{"compound": "GeSb2S4", "system": "sheet, +1% biaxial strain in its plane", "method": "DFT-PBEsol", "mean NN distance [angstrom]": 2.640, "thickness t measured between outermost atomic centres [angstrom]": 9.703, "min. Sb–1NN distance [angstrom]": 2.644, "longest center-to-vertex distance in the Sb coordination polyhedron [angstrom]": 2.866}
{"compound": "LiIn7", "space_group": "P-6m2", "system": "in the unit cell of LiMg7", "method": "DFT-PBEsol", "mean NN distance [angstrom]": 3.039, "mean distance between the indium site and the 12 closest atoms [angstrom]": 3.172}
{"compound": "VFe6Co5", "space_group": "Cmmm", "system": "sheared by +2.25% between the [100] and [010] axes", "method": "DFT-PBE", "remark": "doubtful", "mean NN distance [angstrom]": 2.455, "min. Co–1NN distance [angstrom]": 2.450, "longest center-to-vertex distance in the Co coordination polyhedron [angstrom]": 2.500}
{"compound": "Ti3Ta3C4N2", "space_group": "P4mm", "system": "sheared by +2.4% between the [110] and [001] axes", "method": "DFT-PBE", "mean NN distance [angstrom]": 2.177, "min. Ti–1NN distance [angstrom]": 2.163, "longest center-to-vertex distance in the Ti coordination polyhedron [angstrom]": 2.199}
{"compound": "Lu2RuFeSi2", "space_group": "P-4m2", "system": "in the unit cell of Ce2RuFeSi2", "method": "DFT-PBEsol", "mean NN distance [angstrom]": 2.552, "mean distance between the lutetium site and the 10 closest atoms [angstrom]": 3.015}
{"compound": "LaFeO3", "space_group": "Pm-3m", "system": "in the unit cell of SrFeO3", "method": "DFT-PBEsol", "mean NN distance [angstrom]": 2.055, "mean distance between the lanthanum site and the 12 closest atoms [angstrom]": 2.684}
{"compound": "LuNbSi2", "space_group": "Pmc21", "system": "in the unit cell of ScNbSi2", "method": "DFT-PBE", "mean NN distance [angstrom]": 2.534, "mean distance between the lutetium site and the 7 closest atoms [angstrom]": 2.727}
{"compound": "Li4Cu2GeSb", "space_group": "P-4m2", "system": "biaxially strained by +3.6% in the (100) plane, cell otherwise fixed", "method": "DFT-PBE", "mean NN distance [angstrom]": 2.653, "min. Ge–1NN distance [angstrom]": 2.592, "longest center-to-vertex distance in the Ge coordination polyhedron [angstrom]": 2.688}
{"compound": "Pt7Si4", "space_group": "Imm2", "system": "biaxially strained by +1% in the (100) plane, cell otherwise fixed", "method": "DFT-PBEsol", "mean NN distance [angstrom]": 2.433, "min. Pt–1NN distance [angstrom]": 2.368, "longest center-to-vertex distance in the Pt coordination polyhedron [angstrom]": 2.966}
{"compound": "In3GaS4", "space_group": "P3m1", "system": "in the unit cell of In3GaSe4", "method": "PBE+D3(BJ)", "mean NN distance [angstrom]": 2.537, "mean distance between the sulfur site and the 3 closest atoms [angstrom]": 2.537}
{"compound": "CdGe2SiS5", "space_group": "Cm", "system": "in the unit cell of PbGe2SiS5", "method": "DFT-PBE", "mean NN distance [angstrom]": 2.393, "mean distance between the cadmium site and the 6 closest atoms [angstrom]": 2.846}
{"compound": "MoReS4", "system": "2D form, in-plane εxx = εyy = +0.8%", "method": "DFT-PBE", "mean NN distance [angstrom]": 2.397, "thickness t measured between outermost atomic centres [angstrom]": 3.223, "min. Mo–1NN distance [angstrom]": 2.405, "longest center-to-vertex distance in the Mo coordination polyhedron [angstrom]": 2.467}
{"compound": "MoCSi", "space_group": "I4mm", "system": "biaxially strained by +1.6% in the (001) plane, cell otherwise fixed", "method": "DFT-PBEsol", "mean NN distance [angstrom]": 2.240, "min. C–1NN distance [angstrom]": 2.183, "longest center-to-vertex distance in the C coordination polyhedron [angstrom]": 2.183}
{"compound": "HfC2", "space_group": "P6/mmm", "system": "in the unit cell of HfB2", "method": "DFT-PBE", "mean NN distance [angstrom]": 2.049, "mean distance between the carbon site and the 3 closest atoms [angstrom]": 1.815}
{"compound": "Mg3ZnO4", "space_group": "Pmmm", "system": "sheared by +3.38% between the [001] and [100] axes", "method": "DFT-PBE", "mean NN distance [angstrom]": 2.096, "min. Zn–1NN distance [angstrom]": 2.117, "longest center-to-vertex distance in the Zn coordination polyhedron [angstrom]": 2.216}
{"compound": "Sc4SSe3Te2", "system": "2D form", "method": "DFT-PBE", "mean NN distance [angstrom]": 2.695, "thickness t measured between outermost atomic centres [angstrom]": 6.671, "length of lattice vector a [angstrom]": 3.916, "lattice parameter b [angstrom]": 6.778, "mean distance between the scandium site and the 6 closest atoms [angstrom]": 2.772}